* low-density non-crystalline InGaZnO4 (mass density 5.24 g/cm³), Zn atom (bonded to 4 O at 1.92 to 2.04 Å), undefected host, quenched structure no. 6: LAK on r²SCAN geometries (remark: such values missed their lab check; a learned potential made the glass) quadrupole coupling C_Q of ⁶⁷Zn -18.3 MHz